With ωB97M-V//ωB97X-D3(BJ), we obtain for gaseous Si(CH2SiMe3)F3 (name: trifluoro(trimethylsilylmethyl)silane) (remark: not checked against measurements) a vertical ionization energy of 10.78 eV and an adiabatic ionisation energy of 9.63 eV.
With transition-state theory on HSE06-D3(BJ)//r2SCAN+rVV10, we obtain for the reaction MoCl5 → MoCl4* + Cl* at a full inhibitor layer of ethanol (bound by EtOH + OH* → C2H5O* + H2O; 5.4 per nm²), less one molecule per cell, on a-Al2O3 with a surface OH coverage of 7.2 per nm² (1.11 nm² cell, gas at 10 Pa) (remark: not checked against measurements; from a constrained structure, not a true saddle; one patch of a glass that a learned potential made; the slab has a lower form; the true top may be higher; with estimated vibrations) a common logarithm of the forward reaction rate coefficient (per second, from the adsorbed state) at 400 °C of -2.8.
Calculations on gaseous Pd(O2CH)2 (name: bis(formato)palladium) with ωB97M-V//ωB97X-D3(BJ) yield a ground-state 2S + 1 value of 1.
With B2GP-PLYP-D3(BJ)//ωB97X-D3(BJ), we obtain for the gas-phase EI fragmentation pathway SO2Cl2 + e⁻ → SO2Cl + Cl⁺ + 2e⁻ (remark: not checked against measurements) a thermodynamic threshold energy at 0 K of 15.33 eV.